DFT results

When monoclinic Nb3 Ta6 Zn1 (P2<sub>1</sub>/m) is calculated with DFT-r2SCAN, the per-atom electron population of the occupied Ta(5d) states is 4.0, the band center ε_5d − E<sub>F</sub> of occupied Ta states is -1.80 eV, the per-atom electron population of the occupied Nb(4d) states is 4.4, the band center ε_4d − E<sub>F</sub> of occupied Nb states is -1.82 eV, the per-atom electron population of the occupied Zn(3d) states is 9.9 and the band center ε_3d − E<sub>F</sub> of occupied Zn states is -7.21 eV. When orthorhombic F2 S3 Sn1 Sr2 (Pnma) is calculated with DFT-r2SCAN, the per-atom electron population of the occupied F(2p) states is 5.8 and the mean energy of the filled fluorine 2p states measured from the valence band edge is -3.81 eV. When orthorhombic Ca1 La1 Si3 (Cmcm) is calculated with DFT-r2SCAN, the per-atom electron population of the occupied La(5d) states is 2.3, the band center ε_5d − E<sub>F</sub> of occupied La states is -2.54 eV, the per-atom electron population of the occupied La(4f) states is 0.2, the band center ε_4f − E<sub>F</sub> of occupied La states is -1.36 eV, the per-atom electron population of the occupied Si(3p) states is 3.0 and the band center ε_3p − E<sub>F</sub> of occupied Si states is -3.57 eV. We ran DFT-r2SCAN on orthorhombic Ba1 Cu1 Er1 S3 (Cmcm) and found that its per-atom electron population of the occupied Ba(5p) states is 6.0, its mean energy of the filled barium 5p states measured from the valence band edge is -12.87 eV, its per-atom electron population of the occupied Er(5d) states is 2.0, its per-atom electron population of the occupied Cu(3d) states is 9.7, its mean energy of the filled copper 3d states measured from the valence band edge is -1.81 eV and its per-atom electron population of the occupied S(3p) states is 5.0.